Computed values

formula  symmetry  case  functional  remark  surface formation energy [J/m²]
calcium ferrite-type CaAl2O4  Pnma  (101) surface  r2SCAN meta-GGA  -  1.71
KCl₅  #8  (021) surface plane  r2SCAN+rVV10  -  0.15
hexagonal MnNiGe  -  (0001) surface plane  r2SCAN meta-GGA  -  1.25
Zr₆Cu₇Zn₁₆  #225  (100) surface plane  r2SCAN meta-GGA  -  1.68
chalcopyrite silver aluminium telluride  -  (102) surface plane  r2SCAN+rVV10  -  0.48
pyrite-type palladium diarsenide  -  (100) surface plane  r2SCAN+rVV10  -  1.13
CdInSbTe  Pmn21  (100) surface  r2SCAN+rVV10  -  0.46
holmium aluminate (HoAlO₃)  #62  (120) surface plane  r2SCAN+U  -  1.90
CaNi₃Zn₂  #65  (110) surface plane, no spin  r2SCAN meta-GGA  -  1.44
Fe₆GeB₂  #71  (211) surface plane  r2SCAN meta-GGA  -  1.98
ordered ZnSe₀.₈S₀.₂  #160  (112̄3) surface plane  r2SCAN+rVV10  -  0.70
Sm3Au3Bi4  I-43d  (211) surface  r2SCAN meta-GGA  may be polar  0.84
MnGa₃  #136  (112) surface plane  r2SCAN meta-GGA  -  0.92
HfMn3  P3m1  (10-10) surface  r2SCAN meta-GGA  -  1.97
MnRh₄Sn₆  #121  (010) surface plane  r2SCAN meta-GGA  -  1.09
ordered ZnSiAs₀.₅P₁.₅  #5  (301̄) surface plane  r2SCAN meta-GGA  -  0.95